DFT results

| crystal | space group | system | theory | result | experiment |
|---|---|---|---|---|---|
| ordered Na₁.₅Li₁.₅Sb | P-6m2, No. 187 | - | BLYP+D3(BJ) | hole effective mass (harmonic mean over directions) 0.413 m₀ | - |
| wurtzite ZnTe | - | - | LDA | hole effective mass (harmonic mean over directions) 0.206 m₀ | ZnTe (phase not stated): hole mass 0.6 m_e (directional geometric average mass) |
| β-NaN₃ | - | at 5 GPa | PBEsol+D3(BJ) | hole effective mass (harmonic mean over directions) 1.889 m₀ | - |
| CsInSe2 | I4/mcm | - | PBEsol | hole effective mass (harmonic mean over directions) 0.547 m₀; Hill-averaged shear modulus GH 11.38 GPa; VRH Young's modulus 28.89 GPa; C11 35.81 GPa; C12 9.63 GPa | - |
| HfPtSi | F-43m | +2.4% biaxial strain in the (001) plane, other dimensions held | vdW-DF-C09 | hole effective mass (harmonic mean over directions) 0.416 m₀; strain energy 25.25 meV/atom; average of the two in-plane principal stresses (tension taken as positive) 8.542 GPa | - |
| Al1 N1 | - | +2% biaxial strain in the (0001) plane | r²SCAN+rVV10 | hole effective mass (harmonic mean over directions) 0.662 m₀; strain energy 12.01 meV/atom; average of the two in-plane principal stresses (tension taken as positive) 9.106 GPa | - |
| Al2 N3 Sc1 | P3m1, No. 156 | on the lattice of GaAl2N3 | LDA (VWN) | hole effective mass (harmonic mean over directions) 1.569 m₀ | - |
| Ga2 Hg1 Se4 | I-4, No. 82 | on the lattice of HgGa2S4 | PBEsol | hole effective mass (harmonic mean over directions) 0.181 m₀ | - |